First-principles data

## gallium zinc oxide (amorphous, 2 Ga per 1 Zn), Zn atom (neighbours O at 1.91, 1.96, 1.98 and 2.14 Å; nearest metal Ga at 3.17 Å; 2.46 Å from the defect) at interstitial H (charge +1; as a hydroxyl; nearest metals Ga at 2.4 Å, Zn at 2.5 Å, Zn at 2.6 Å, Ga at 2.8 Å and Ga at 3.1 Å)
r²SCAN results
remark: such values missed their lab check; a learned potential made the glass
QCC C_Q for Zn-67: -22.3 MHz
quadrupolar asymmetry: 0.89